Calculated properties

When the reaction Co* + HfCl4(g) → [1 Hf in Co's place, with 2 Cl adsorbed]* + CoCl2(g) at a top Co atom (originally bonded to 5 O) on bare CoO(100) surface (surface area of 1.42 nm² per cell) is calculated with rev-vdW-DF2//r2SCAN+rVV10 (remark: not checked against measurements; its electronic state is in doubt), the conversion-step reaction energy (negative = exothermic) is -1.74 eV. When the reaction Ti* + 2 Al(C2H5)3(g) → [2 Al in Ti's place, with 2 C2H5 adsorbed]* + Ti(C2H5)4(g) at a top Ti atom (originally bonded to 5 O) on bare r-TiO2(110) (r = rutile) (surface area of 1.15 nm² per cell) is calculated with rev-vdW-DF2//r2SCAN+rVV10 (remark: not checked against measurements; a state may be metastable; sensitive to the slab's thickness; the new atom lies far from the old one's site), the conversion-step reaction energy (negative = exothermic) is -1.93 eV. We ran rev-vdW-DF2//r2SCAN+rVV10 on the reaction Cu* + TaCl5(g) → [1 Ta in Cu's place, with 4 Cl adsorbed]* + CuCl(g) at a top Cu atom (originally bonded to 1 O) on bare Cu2O(111) surface (surface area of 1.24 nm² per cell) (remark: not checked against measurements; a state may be metastable; another spin state is close in energy; its electronic state is in doubt; the new atom lies far from the old one's site) and found that its conversion-step reaction energy (negative = exothermic) is -1.34 eV. We ran r2SCAN+rVV10 on the reaction La* + HfCl4(g) → [1 Hf in La's place, with 1 Cl adsorbed]* + LaCl3(g) at a top La atom (originally bonded to 6 O) on clean (0001) face of hexagonal-phase La2O3 (surface area of 1.20 nm² per cell) (remark: not checked against measurements) and found that its conversion-step reaction energy (negative = exothermic) is -0.73 eV. When the reaction Si* + 2 AlCl3(g) → [2 Al in Si's place, with 2 Cl adsorbed]* + SiCl4(g) at a top Si atom (originally bonded to 4 O) on amorphous SiO2 with 1.4 free OH per nm² (surface area of 1.45 nm² per cell) is calculated with rev-vdW-DF2//r2SCAN+rVV10 (remark: not checked against measurements; a state may be metastable; another Si also takes a fifth neighbour, which the equation doesn't show; one patch of a glass that a learned potential made; the site is in a strained three-membered ring; the surface is metastable, as it has a lower form), the conversion-step reaction energy (negative = exothermic) is -2.24 eV.